Compound & Space group & Functional & Result \\
\hline
ScIrAl & Pnma & r2SCAN & bare plasma frequency ω$_{pl}$ 3.57 eV; square root of the mean-square Fermi velocity 3.89 ×10⁵ m/s; resistivity–mean free path product (ρλ) 16.1 ×10⁻¹⁶ Ω m²; minimum plasma energy ħω_p 2.20 eV; maximum Drude plasma frequency 4.57 eV; resistivity–mean free path product along the best axis 9.98 ×10⁻¹⁶ Ω m² \\
RbNp$_2$F$_{11}$ & Ibam & r2SCAN & nearest-neighbour Np–F distance 2.04 Å; nearest-neighbour Rb–F distance 2.82 Å \\